Calculated properties

Q: What does HSE06 give for a Cr_Si center in 4H-SiC (4H polytype, charge -2, spin 2, on the quasi-cubic site of Si, about C3v symmetry, nucleus: Cr with 4 C at 2.05 to 2.07 Å, part of the defect and with the most spin) (remark: transition-metal guests' couplings missed their lab check; the orbital term is left out, and may be large)?
A: The Fermi contact hyperfine coupling of ⁵³Cr is 15.4 MHz and the ⁵³Cr dipolar hyperfine coupling A_dip (A∥ = A_iso + 2A_dip) is 5.33 MHz.